DFT-HSE06 run on montebrasite (LiHAlPO₅), antimony on the phosphorus site, on 1 of 4 sublattice sites finished: lattice parameter along the a axis = 5.138 Å, lattice constant b = 5.286 Å, lattice parameter c = 7.179 Å, mean dopant-site bond length (CN = 4) = 1.848 Å, volumetric strain based on volume per atom = 4.723 %
DFT-r2SCAN run on Pt₅Zn [No. 123] finished: lattice parameter along the a axis = 2.766 Å, lattice parameter c = 11.70 Å
r²SCAN+D3(BJ) run on SbTe [No. 164], lithium on the antimony site (site 2 of 3), dopant: Li, 16.7% finished: lattice parameter along the a axis = 4.221 Å, lattice parameter c = 23.46 Å, mean dopant-site bond length (CN = 6) = 2.922 Å, volumetric strain based on volume per atom = -6.390 %
r²SCAN+rVV10 run on Ta2Mo2S3Se5 [P3m1] finished: lattice parameter along the a axis = 3.332 Å, lattice parameter c = 25.50 Å
DFT-HSE06 run on Zr3GeO8 [Fmm2], H substituting for O (4-fold site), 1 in 16 finished: lattice parameter along the a axis = 5.027 Å, lattice parameter c = 10.43 Å, mean distance between the dopant and the closest atom = 1.782 Å, volumetric strain based on volume per atom = 0.714 %
DFT-r2SCAN run on RhPt₃Zn₄ [No. 123] finished: lattice parameter along the a axis = 4.277 Å, lattice parameter c = 6.057 Å
DFT-r2SCAN run on YAg₅Al₇ [No. 5], germanium on the aluminum site (next to 6 Ag, 7 Al and 1 Y), on 1 of 14 sublattice sites finished: lattice parameter along the a axis = 10.81 Å, lattice constant b = 8.902 Å, lattice parameter c = 5.508 Å, mean dopant-site bond length (CN = 14) = 3.086 Å, volumetric strain based on volume per atom = 0.485 %
DFT-r2SCAN run on HgZnTe2 [P2], Cd substituting for Zn (site 2 of 2), 1 in 6 finished: lattice parameter along the a axis = 6.394 Å, lattice constant b = 6.378 Å, lattice parameter c = 10.04 Å, mean dopant-site bond length (CN = 4) = 2.815 Å, volumetric strain based on volume per atom = 1.827 %
DFT-PBEsol run on ZrNiSi [No. 186] finished: lattice parameter along the a axis = 3.999 Å, lattice parameter c = 6.464 Å, theoretical density = 6.603 g/cc, average distance from each atom to its closest neighbor = 2.445 Å, minimum nearest-neighbour distance = 2.370 Å
DFT-r2SCAN run on ZrCo₃B₂ [No. 191], gallium on the boron site, on 1 of 12 sublattice sites finished: lattice parameter along the a axis = 4.869 Å, lattice parameter c = 3.039 Å, mean dopant-site bond length (CN = 6) = 2.311 Å, volumetric strain based on volume per atom = 2.484 %
DFT-r2SCAN run on Ta₃NbW₂C₃ [No. 156] finished: lattice parameter along the a axis = 3.101 Å, lattice parameter c = 14.49 Å
DFT-r2SCAN run on LaAgSb [No. 194], bismuth on the antimony site, on 1 of 12 sublattice sites finished: lattice parameter along the a axis = 4.725 Å, lattice parameter c = 17.06 Å, mean dopant-site bond length (CN = 3) = 2.926 Å, volumetric strain based on volume per atom = 0.427 %